DFT results

oxygen vacancy near the a-Al2O3/a-SiO2 interface, 5.2 Å into the amorphous Al2O3 from interface 1
functional: TASK
remark: one site in one model; a metastable level in HSE06; includes a wider rearrangement of the stack; the carrier is trapped on other atoms nearby; a lower structure may be missing; the same calculation in HSE06 missed its lab check
transition level above valence band of amorphous Al2O3 (+2/+1): 4.44 eV